First-principles data

| Crystal | Symmetry | Functional | Remark | Result |
|---|---|---|---|---|
| Hf2CuLaN4 | Cmcm, no. 63 | DFT-r2SCAN | - | elastic tensor component C44 124 GPa; elastic tensor component C55 94.7 GPa; elastic tensor component C66 97.2 GPa |
| EuCd2As2 | P-3m1 | r2SCAN+rVV10 | - | elastic tensor component C11 111 GPa; elastic tensor component C12 37.0 GPa; elastic tensor component C13 34.0 GPa; elastic tensor component C33 87.0 GPa; elastic tensor component C44 30.0 GPa; elastic tensor component C14 3.8 GPa |
| NbTe2 | Fmm2, no. 42 | r2SCAN+rVV10 | elastically unstable | elastic tensor component C11 104 GPa; elastic tensor component C12 14.1 GPa; elastic tensor component C13 31.1 GPa; elastic tensor component C22 29.5 GPa; elastic tensor component C23 6.6 GPa; elastic tensor component C33 101 GPa |
| IrNiSc2 | P4/mmm, no. 123 | DFT-r2SCAN | - | elastic tensor component C11 231 GPa; elastic tensor component C12 94.4 GPa; elastic tensor component C13 109 GPa; elastic tensor component C33 206 GPa; elastic tensor component C44 66.9 GPa; elastic tensor component C66 61.5 GPa |
| C6H18FeHgN4S5Sb2 | P-1, no. 2 | r2SCAN+rVV10 | - | elastic tensor component C24 -2.8 GPa; elastic tensor component C25 0.1 GPa; elastic tensor component C26 -4.5 GPa; elastic tensor component C34 0.8 GPa; elastic tensor component C35 0.3 GPa; elastic tensor component C36 2.0 GPa |
| ZrHf4 | R-3m, no. 166 | DFT-r2SCAN | - | elastic tensor component C11 177 GPa; elastic tensor component C12 69.1 GPa; elastic tensor component C13 57.0 GPa; elastic tensor component C33 186 GPa; elastic tensor component C44 37.0 GPa; elastic tensor component C14 -17.8 GPa |
| InCu2Tm2 | P4/mbm, no. 127 | DFT-r2SCAN | - | elastic tensor component C11 132 GPa; elastic tensor component C12 60.0 GPa; elastic tensor component C13 64.1 GPa; elastic tensor component C33 111 GPa; elastic tensor component C44 51.3 GPa; elastic tensor component C66 37.5 GPa |
| TiSrGeO5 | C2/c, no. 15 | DFT-r2SCAN | - | elastic tensor component C46 26.4 GPa |